First-principles data

C14H18N4O12Zn [P-1, No. 2] by r²SCAN+rVV10 → electron effective mass 2.40 m_e
AlMo4Se8 [F-43m, No. 216] by r2SCAN meta-GGA → electron effective mass 9.80 m_e
Ag2CdSnSe2S2 [Fmm2, No. 42] by r²SCAN+rVV10 → electron effective mass 0.10 m_e
C13H14Co [Pc, No. 7] by r²SCAN+rVV10 → electron effective mass 5.40 m_e
K2LiCrH6 [P-3m1, No. 164] by r2SCAN meta-GGA → electron effective mass 1.20 m_e
C4H20MnN4Te2 [C2/c] by r²SCAN+rVV10 → electron effective mass 6.70 m_e
CoPO4 [Pna21] by r²SCAN+U → electron effective mass 12.00 m_e
Cr4Si4O13 [P-1, No. 2] by r²SCAN+U → electron effective mass 7.50 m_e